Calculations on a neutral Sb vacancy (site 1 of 4) in In4GaPSb4 (Cm) (30-atom cell, from the pure elements) with r2SCAN yield a formation energy of 2.59 eV.
With HLE17, we obtain for the (110) surface of HfZrRuRh (F-43m) (4.6 Å film) a work function φ of 4.31 eV.
With r2SCAN+SOC, we obtain for a neutral P-on-As antisite in CaNi4AsP2 (P4/mmm) (32-atom cell) a near-Fermi-level density of states (DOS, window half-width ≈ 0.4 eV) of 0.616 states/eV per atom.
Calculations on the neutral Se(S) defect (site 4 of 6) in Ti2Sn3S6Se4 (#156) (45-atom host supercell) with HSE06+D3(BJ) yield a calculated max. energy gap near EF of 0.775 eV and a calculated electronic gap between occupied and empty levels of 0.775 eV.
Calculations on Ti2CuNiAl10 (Pm) with EAM (force field) yield a G_VRH of 28.88 GPa, a Hill-averaged Young's modulus of 76.93 GPa, a maximum zone-centre vibrational frequency of the computational cell of 319.7 cm-1, an enthalpy of mixing ΔH_mix from the R3m end members TiCuAl5 and TiNiAl5 of 0.500 meV atom⁻¹, a polycrystalline Poisson's ratio ν (Hill average) of 0.332 and a polycrystalline longitudinal elastic wave velocity vl of 5.658 km/s.
With r2SCAN+SOC, we obtain for the neutral V(Pd) defect in SrPd2Au4 (#139) (28-atom supercell, elemental reference states) a formation energy of 1.33 eV.
With SevenNet-0 (machine-learned potential), we obtain for NbMo5Pt2 (P-4m2) a transverse wave speed cT in a polycrystalline solid of 2.044 km/s and a Debye temperature from elastic wave velocities of 272.4 K.
With HSE12s, we obtain for IrBiP (#14) a calculated smallest direct gap of 0.591 eV.
Calculations on Cr3Pt3Au2 (Cmmm) with PBEsol (remark: not the ground state) yield a near-Fermi-level density of states (DOS, window half-width ≈ 0.4 eV) of 1.065 states/eV per atom, a near-EF spin polarization of 43.17 %, a G_VRH of 70.44 GPa, a Hill-averaged Young's modulus of 185.8 GPa, a maximum zone-centre vibrational frequency of the computational cell of 240.6 cm-1 and a maximum spin magnetic moment on a single atom of 3.131 μB.
With HSE06, we obtain for the neutral V(K) defect in K2TaSnO6 (#225) (30-atom supercell, elemental reference states) (remark: doubtful: it includes the strain energy of another functional's geometry) a formation energy of 5.59 eV.
Calculations on the (10-10) surface of Ag5Se (P-62m) (17.5 Å film) with HISS (remark: doubtful: it includes the strain energy of another functional's geometry) yield a surface energy σ of 0.45 J m-2.
With HISS, we obtain for Ba2Ag2NiO2Se2 (I4/mmm) a maximum spin magnetic moment on a single atom of 1.776 μB.
Calculations on the Te(Ta) defect in baddeleyite-type TaNO (x_Te = 6.25%) with HSE06 yield a calculated max. energy gap near EF of 1.811 eV and a calculated electronic gap between occupied and empty levels of 0.000 eV. As measured, undoped TaNO (P21/c) has a band gap of 2.5 eV.
Calculations on the neutral V(In) defect (site 2 of 7) in In7PAsSb5 (#1) (28-atom supercell, elemental reference states) with mBEEF (remark: doubtful: it includes the strain energy of another functional's geometry) yield a formation energy of 2.90 eV.
Calculations on the neutral Ba(Ir) defect in BaIr2Ga9 (#191) (24-atom host supercell) with vdW-DF yield a near-Fermi-level density of states (DOS, window half-width ≈ 0.4 eV) of 0.392 states/eV per atom.
Calculations on the neutral V(Ge) defect (site 2 of 8) in TaW2MoGe8 (#6) (24-atom host supercell) with r2SCAN yield a near-Fermi-level density of states (DOS, window half-width ≈ 0.4 eV) of 0.359 states/eV per atom.